{"compound": "C1 Nb1 Sn1 V1", "space_group": "P-6m2, #187", "method": "PBEsol", "V/N [A^3/atom]": 14.3}
{"compound": "Ag2 Cd1 S1 Se1 Sn1 Te2", "space_group": "P1, #1", "method": "HSE06", "V/N [A^3/atom]": 30.0}
{"compound": "Al3 Cu1 Y2", "space_group": "P63/mmc, #194", "method": "r2SCAN+D3(BJ)-ATM", "V/N [A^3/atom]": 19.0}
{"compound": "Cu2 Rh1 Sc3", "space_group": "P-3m1, #164", "method": "r²SCAN", "V/N [A^3/atom]": 16.8}
{"compound": "Pd2 Ti3", "space_group": "P4/mmm, #123", "method": "MACE-MPA-0 (machine-learned potential)", "V/N [A^3/atom]": 16.0}
{"compound": "Nb1 Sb1 Zr1", "space_group": "Fmmm, #69", "method": "HSE06", "V/N [A^3/atom]": 20.9}
{"compound": "Hf4 Mo1 Pd1", "space_group": "P4/mmm, #123", "method": "MACE-MPA-0 (machine-learned potential)", "V/N [A^3/atom]": 19.7}
{"compound": "antiperovskite Sr3SnO", "method": "r²SCAN", "V/N [A^3/atom]": 27.4}